compound; space group; case; method; remark; average electron effective mass [m_e]; experiment
Y3In5N8; #35; (001) in-plane biaxial strain of -2.4%; rVV10; -; 0.19; -
K2SbNbO6; Pmm2; -1% biaxial strain in the (100) plane; r²SCAN; -; 0.27; -
CsPb2Br5; #140; -; PBE; -; 0.45; -
InAsO4; P3121; +1.6% biaxial strain in the (0001) plane; PBEsol; -; 0.38; -
SnSiGeO6; P1; -1.5% biaxial strain in the (001) plane; r²SCAN; -; 0.47; -
monoclinic zinc tungstate; -; [100]–[010] shear strain: +4.5%; PBEsol; -; 1.42; -
platinum diselenide; -; free-standing 2D crystal, +2.4% in-plane uniaxial strain perpendicular to the shortest lattice vector; PW91; -; 0.29; -
CdZnAl4O8; F-43m; -; RPBE; -; 0.31; -
moschelite (mercurous iodide); -; -0.75% uniaxial deformation along [100]; r²SCAN+D3(BJ); -; 0.21; -
anatase titanium dioxide; -; (100) in-plane biaxial strain of -1%; GFN1-xTB (tight binding); doubtful; 1.04; unstrained TiO2 (anatase, I41/amd): electron mass = 1 m_e (smallest effective mass, slightly oxygen-deficient)
AgScF4; R-3m; -; LDA (VWN); -; 0.62; -
In3GaAl4O12; #146; -; PBE; -; 0.30; -
Ta3VO10; #38; (001) in-plane biaxial strain of +1.6%; r²SCAN+rVV10; doubtful; 1.47; -
Na2ZnSnO4; C2221; -; r²SCAN; -; 0.35; -
ordered Ge2.5Si0.5N4; #166; -; PBEsol; -; 0.40; -
GaSe; C2/m; -; optB88-vdW; -; 0.25; GaSe (phase not stated): electron mass = 0.17 m_e (in the basal plane, direct-gap conduction band minimum)